Simulation summary

Within r²SCAN, Co at the Σ3 (112)[1-10] symmetric tilt grain boundary in fcc Rh (substituting for Rh, 1.41 solute atoms per nm²) is found to have a shortest Co-Rh distance of 2.54 Å, a Bader charge of the Co solute of 0.46 e, an expansion normal to the boundary, relative to the clean one of -0.03 Å and a magnetic moment of the Co solute of 2.16 μB.